DFT results

Q: What does r²SCAN give for an O vacancy (charge +1; the missing O was bonded to 3 In and 1 Ga; nearest metals In at 1.7 Å, Ga at 2.0 Å, In at 2.5 Å, In at 2.5 Å and Zn at 3.3 Å) in a-InGaZnO4 at a low density of 5.53 g/cm³ (remark: not checked against measurements; a learned potential made the glass; this form is never the stable one in HSE06)?
A: The standard deviation of the complete electron paramagnetic resonance line shape from hyperfine coupling to indium, gallium and hydrogen nuclei is 186.7 mT, the rms width of the whole ESR spectrum from In, Ga and H hyperfine coupling with the dominant nucleus omitted is 33.2 mT and the participation ratio P of the spin distribution (~170-atom cell, whole cell = 1) is 0.064.